Simulation summary

[DD-PBE0 on HSE06 geometries] monoclinic hafnium oxide, Pd_{Hf} defect, charge +1, spin 1/2, about C1 symmetry, nucleus: Pd with 6 O at 1.94 to 2.11 Å, part of the defect, 2.01 Å from the atom with the most spin: spin density integrated over the atom's Voronoi cell = 0.057 electrons
[HSE] 4H-silicon carbide, Pd_{Si} defect, 4H polytype, charge -2, spin 1, on the hexagonal site of Si, about C3v symmetry, nucleus: Pd with 4 C at 2.09 to 2.14 Å, part of the defect and with the most spin (remark: the ground state is unsure): spin density integrated over the atom's Voronoi cell = 0.780 electrons, spin-up minus spin-down s occupation in the atom's PAW sphere = -0.001 electrons, l = 1 component of the spin population in the atom's PAW sphere = 0.062 electrons, atomic d spin population ρ_d (PAW sphere) = 0.573 electrons, f-orbital spin population in the atom's PAW sphere = 0.001 electrons
[DD-PBE0 on HSE06 geometries] silicon-I, nearest-neighbor Au_{Si}–Ga_{Si} pair, charge -1, spin 1/2, about Cs symmetry, nucleus: Si with 3 Si at 2.32 to 2.37 Å and 1 Au at 2.39 Å, with the most spin, mean of 2 alike: spin density integrated over the atom's Voronoi cell = 0.173 electrons